First-principles data

Task: estimate the PBE result for Cu3Zn(11-20) in R-3m (5.1 Å film).
Answer: mean density of states in a window of roughly ±0.2 eV centred on EF 0.382 states/eV per atom

Task: estimate the PBE result for Ta2NbC3(100) in C2/m (13.3 Å film).
Answer: mean density of states in a window of roughly ±0.2 eV centred on EF 0.265 states/eV per atom

Task: estimate the r²SCAN result for CeNi2Ge2 in I4/mmm.
Answer: mean density of states in a window of roughly ±0.2 eV centred on EF 1.186 states/eV per atom

Task: estimate the r²SCAN result for NbO(110) in Pm-3m (10.9 Å film).
Answer: mean density of states in a window of roughly ±0.2 eV centred on EF 0.484 states/eV per atom

Q: What does WC give for the (100) surface of InBi in P4/nmm (9.8 Å film) (remark: doubtful)?
A: The mean density of states in a window of roughly ±0.2 eV centred on EF is 0.396 states/eV per atom.

Task: estimate the WC result for Cu2Zn in Cmcm.
Answer: mean density of states in a window of roughly ±0.2 eV centred on EF 0.260 states/eV per atom

Task: estimate the r²SCAN result for a (100) film of ordered W0.5Mo0.5Si2 (about 9 Å thick ({110} on the underlying tetragonal axes), with Nb for the outermost Mo).
Answer: mean density of states in a window of roughly ±0.2 eV centred on EF 0.422 states/eV per atom

Q: What does PBEsol give for frohbergite (FeTe2)?
A: The mean density of states in a window of roughly ±0.2 eV centred on EF is 0.106 states/eV per atom.